Simulation summary

WC gives a 2D form of ordered Zr0.5Hf0.5SeTe (in the unit cell of ZrTiSe2Te2) (remark: doubtful) a DOS near E_F (about ±0.2 eV) of 0.238 states/eV per atom.
PBE+SOC predicts that BaCoFeAs2 [I-4m2] (+2% biaxial strain in the (001) plane, other dimensions held) has a DOS near E_F (about ±0.2 eV) of 0.594 states/eV per atom.
PBE predicts that cubic perovskite BaNbO3 [Pm-3m] (remark: doubtful) has a DOS near E_F (about ±0.2 eV) of 0.246 states/eV per atom.
LDA predicts that rock-salt lanthanum arsenide [#225] (biaxially strained by -1.5% in the (110) plane) (remark: doubtful) has a DOS near E_F (about ±0.2 eV) of 0.108 states/eV per atom.
PBE predicts that hexagonal ScAl2P3 [#187] has a DOS near E_F (about ±0.2 eV) of 0.184 states/eV per atom.
PBE gives MoP [P-6m2] a DOS near E_F (about ±0.2 eV) of 0.405 states/eV per atom, a mean Fermi velocity ⟨v_F⟩ of 6.009 10⁵ m/s, a Drude plasma energy ħω_p averaged over directions of 5.393 eV, an unscreened plasma energy in the basal plane of 5.093 eV, a bare c-axis plasma frequency ω_p,c of 5.948 eV and a direction-averaged ρλ of 11.23 10⁻¹⁶ Ω m².
LDA gives WGeO4 [P4/mmm] a DOS near E_F (about ±0.2 eV) of 0.501 states/eV per atom.
r²SCAN predicts that WPI [P-6m2] has a DOS near E_F (about ±0.2 eV) of 0.746 states/eV per atom.